DFT results

compound, case, theory, remark, result
a-C:H with 36 at.% H (modeled as C96H54), "reaction C=C + HF → C(F)-CH of one molecule with one C=C bond, at one 1.37 Å bond picked for a low product, with the attacked C bonded to 1 H and 2 C, and the double bond's other C to 3 C at angles of 108° and 127° to the bond, at the transition state", r²SCAN+rVV10, the glass is a bond-switching model, imaginary vibrational frequency with the remaining glass atoms frozen 1241 cm-1; distance from the attacked C to the double bond's other C 1.42 Å; distance between the attacked C and the F of the molecule 2.51 Å; r(F_mol···H_transferred) 1.59 Å; distance from the double bond's other C to the transferred H 1.30 Å
"hydrogenated amorphous silicon carbonitride (a-SiCN:H, 21 at.% H, Si46N32C26H28 cell)", "reaction Si-C + H2O → Si-OH + H-C of one molecule with one Si-C bond, at one 1.91 Å bond picked for a low product, with the attacked Si bonded to 2 N and 2 C, and the leaving C to 1 H and 3 Si at angles of 84°, 114° and 122° to the bond, at the transition state", r²SCAN+rVV10, the glass is a bond-switching model, imaginary vibrational frequency with the remaining glass atoms frozen 674 cm-1; distance of the departing carbon atom from the attacked silicon atom 2.38 Å; distance between the attacked Si and the O of the molecule 1.91 Å; r(O_mol···H_transferred) 1.08 Å; r(leaving C···transferred H) 1.55 Å
Si2N2O (amorphous), "reaction Si-N + NH3 → Si-NH2 + H-N of one molecule with one Si-N bond, in the transition state of attack at Si bonded to 4 N, leaving N bonded to 3 Si at 93° and 156° to the reacting bond, a single 1.79 Å bond selected for low TS energy", r²SCAN+rVV10, a learned potential made the glass, imaginary vibrational frequency with the remaining glass atoms frozen 378 cm-1; distance of the departing nitrogen atom from the attacked silicon atom 2.68 Å; distance between the attacked Si and the N of the molecule 1.82 Å; r(N_mol···H_transferred) 1.16 Å; r(leaving N···transferred H) 1.41 Å
"H-containing amorphous SiBCN (8 at.% H, simulated as Si28B24N54C8H10)", "reaction B-C + NH3 → B-NH2 + H-C of one molecule with one B-C bond, at one 1.57 Å bond picked as typical, with the attacked B bonded to 2 N and 1 C, and the leaving C to 2 B and 2 Si at angles of 108°, 113° and 114° to the bond, at the transition state", r²SCAN+rVV10, the glass is a bond-switching model, imaginary vibrational frequency with the remaining glass atoms frozen 948 cm-1; distance of the departing carbon atom from the attacked boron atom 2.74 Å; distance between the attacked B and the N of the molecule 1.45 Å; r(N_mol···H_transferred) 1.21 Å; r(leaving C···transferred H) 1.62 Å
"hydrogenated amorphous silicon carbonitride (a-SiCN:H, 39 at.% H, Si36N22C28H54 cell)", "reaction Si-N + HF → Si-F + H-N of one molecule with one Si-N bond, at one 1.73 Å bond picked as typical, with the attacked Si bonded to 1 H and 3 N, and the leaving N to 3 Si at angles of 100° and 131° to the bond, at the transition state", r²SCAN+rVV10, the glass is a bond-switching model; the attacked bond doesn't fully break; a higher saddle may lie on the way, imaginary vibrational frequency with the remaining glass atoms frozen 124 cm-1; distance of the departing nitrogen atom from the attacked silicon atom 1.82 Å; distance between the attacked Si and the F of the molecule 2.09 Å; r(F_mol···H_transferred) 1.42 Å; r(leaving N···transferred H) 1.10 Å
"hydrogenated amorphous silicon carbide (a-SiC:H, 42 at.% H, Si40C44H60 cell)", "reaction Si-CH3 + H2 → Si-H + CH4 of one molecule with one Si-CH3 bond, at one 1.88 Å bond picked as typical, with the attacked Si bonded to 4 C, and the leaving C to 3 H and 1 Si at angles of 106°, 108° and 120° to the bond, at the transition state", r²SCAN+rVV10, the glass is a bond-switching model; other bonds change too, imaginary vibrational frequency with the remaining glass atoms frozen 1363 cm-1; distance of the departing carbon atom from the attacked silicon atom 2.29 Å; Si–H attack distance (target atom to the attacking atom of the molecule) 1.74 Å; interatomic distance between the reacting molecule's attacking H and the migrating H 1.09 Å; r(leaving C···transferred H) 1.35 Å
GeS2 (amorphous), "reaction S-S + HF → S-F + H-S of one molecule with one S-S bond, at one 2.06 Å bond picked for a low transition state, with the attacked S bonded to 2 S, and the leaving S to 1 S and 1 Ge at an angle of 96° to the bond, at the transition state", r²SCAN+rVV10, a learned potential made the glass; other bonds change too, imaginary vibrational frequency with the remaining glass atoms frozen 65 cm-1; r(S_attacked···S_leaving) 2.31 Å; distance between the attacked S and the F of the molecule 1.98 Å; r(F_mol···H_transferred) 4.31 Å; r(leaving S···transferred H) 1.35 Å
"hydrogenated amorphous silicon nitride (a-SiN:H, 20 at.% H, Si44N62H26 supercell)", "reaction Si-H + H2S → Si-SH + H2 of one molecule with one Si-H bond, at one 1.48 Å bond picked for a low transition state, with the attacked Si bonded to 1 H and 3 N, and the leaving H to 1 Si, at the transition state", r²SCAN+rVV10, the glass is a bond-switching model; other bonds change too, imaginary vibrational frequency with the remaining glass atoms frozen 392 cm-1; distance of the departing hydrogen atom from the attacked silicon atom 1.82 Å; distance between the attacked Si and the S of the molecule 2.89 Å; r(S_mol···H_transferred) 2.02 Å; separation between the leaving and transferred hydrogen atoms 0.82 Å
amorphous SiO2 structure of typical density obtained via bond-switching moves, "reaction Si-O + NH3 → Si-NH2 + H-O of one molecule with one Si-O bond, at the saddle point, for one site chosen for a low-lying TS (bond length 1.63 Å, attacked Si neighbors: 4 O, leaving O neighbors: 2 Si, Si–O–Si angle: 133°)", r²SCAN+rVV10, the glass is a bond-switching model, imaginary vibrational frequency with the remaining glass atoms frozen 221 cm-1; distance of the departing oxygen atom from the attacked silicon atom 2.38 Å; distance between the attacked Si and the N of the molecule 1.82 Å; r(N_mol···H_transferred) 1.12 Å; r(leaving O···transferred H) 1.42 Å
Si27C18O45H54 supercell representing low-k OSG (SiCOH) with 2 terminal methyls per 3 Si, "reaction Si-CH3 + HBr → Si-Br + CH4 of one molecule with one Si-CH3 bond, transition state of attack on Si bonded to 3 O and 1 C, at one 1.83 Å bond chosen for a low-energy TS, the leaving C linked to 3 H and 1 Si with angles of 110°, 110° and 113° to that bond", r²SCAN+rVV10, the glass is a bond-switching model, imaginary vibrational frequency with the remaining glass atoms frozen 157 cm-1; distance of the departing carbon atom from the attacked silicon atom 2.28 Å; distance between the attacked Si and the Br of the molecule 2.91 Å; r(Br_mol···H_transferred) 2.23 Å; r(leaving C···transferred H) 1.16 Å
organosilicate glass (SiCOH) with one methyl group to each Si (modelled as Si22C22O33H66), "reaction Si-CH3 + NH3 → Si-NH2 + CH4 of one molecule with one Si-CH3 bond, at one 1.84 Å bond picked for a low transition state, with the attacked Si bonded to 3 O and 1 C, and the leaving C to 3 H and 1 Si at angles of 110°, 111° and 113° to the bond, at the transition state", r²SCAN+rVV10, the glass is a bond-switching model, imaginary vibrational frequency with the remaining glass atoms frozen 933 cm-1; distance of the departing carbon atom from the attacked silicon atom 2.47 Å; distance between the attacked Si and the N of the molecule 1.83 Å; r(N_mol···H_transferred) 1.14 Å; r(leaving C···transferred H) 1.60 Å
a-Si:H with 10 at.% H (H12Si108 model), "reaction Si-H + H2O → Si-OH + H2 of one molecule with one Si-H bond, at one 1.49 Å bond picked as typical, with the attacked Si bonded to H at 1.49, H at 1.49, Si at 2.30 and Si at 2.30 Å, and the leaving H to 1 Si, at the transition state", r²SCAN+rVV10, a learned potential made the glass, imaginary vibrational frequency with the remaining glass atoms frozen 1199 cm-1; distance of the departing hydrogen atom from the attacked silicon atom 1.72 Å; distance between the attacked Si and the O of the molecule 1.84 Å; r(O_mol···H_transferred) 1.13 Å; separation between the leaving and transferred hydrogen atoms 1.18 Å
Si32C16O48H32 model of organosilicate glass (SiCOH) in which one bridge in four is CH2, "reaction Si-C + NH3 → Si-NH2 + H-C of one molecule with one Si-C bond, saddle-point configuration for scission of one 1.85 Å bond selected as typical, 2 O and 2 C on the attacked Si, 2 H and 2 Si on the outgoing C, whose other bonds start at 110°, 110° and 111° to it", r²SCAN+rVV10, the glass is a bond-switching model, imaginary vibrational frequency with the remaining glass atoms frozen 1134 cm-1; distance of the departing carbon atom from the attacked silicon atom 2.29 Å; distance between the attacked Si and the N of the molecule 1.86 Å; r(N_mol···H_transferred) 1.35 Å; r(leaving C···transferred H) 1.30 Å
OSG (SiCOH) with one methyl group per three Si atoms (modeled as Si30C10O55H30), "reaction Si-O + H2O → Si-OH + H-O of one molecule with one Si-O bond, at one 1.63 Å bond picked for a low product, with the attacked Si bonded to 3 O and 1 C, and the leaving O to 2 Si at an angle of 151° to the bond, at the transition state", r²SCAN+rVV10, the glass is a bond-switching model, imaginary vibrational frequency with the remaining glass atoms frozen 773 cm-1; distance of the departing oxygen atom from the attacked silicon atom 2.00 Å; distance between the attacked Si and the O of the molecule 1.80 Å; r(O_mol···H_transferred) 1.21 Å; r(leaving O···transferred H) 1.20 Å
"Si-rich hydrogenated amorphous silicon nitride (a-SiN:H, 13 at.% H, Si52N56H16 supercell)", "reaction Si-H + H2O → Si-OH + H2 of one molecule with one Si-H bond, at one 1.49 Å bond picked as typical, with the attacked Si bonded to 1 H, 1 N and 2 Si, and the leaving H to 1 Si, at the transition state", r²SCAN+rVV10, the glass is a bond-switching model, imaginary vibrational frequency with the remaining glass atoms frozen 1299 cm-1; distance of the departing hydrogen atom from the attacked silicon atom 1.61 Å; distance between the attacked Si and the O of the molecule 1.85 Å; r(O_mol···H_transferred) 1.18 Å; separation between the leaving and transferred hydrogen atoms 1.11 Å
amorphous fluorinated silicon oxide (SiOF) with 7 at.% fluorine (simulation cell Si36F8O68), "reaction Si-O + NH3 → Si-NH2 + H-O of one molecule with one Si-O bond, at one 1.63 Å bond picked for a low transition state and for a low product, with the attacked Si bonded to 4 O, and the leaving O to 2 Si at an angle of 123° to the bond, at the transition state", r²SCAN+rVV10, the glass is a bond-switching model, imaginary vibrational frequency with the remaining glass atoms frozen 64 cm-1; distance of the departing oxygen atom from the attacked silicon atom 2.53 Å; distance between the attacked Si and the N of the molecule 1.82 Å; r(N_mol···H_transferred) 1.09 Å; r(leaving O···transferred H) 1.51 Å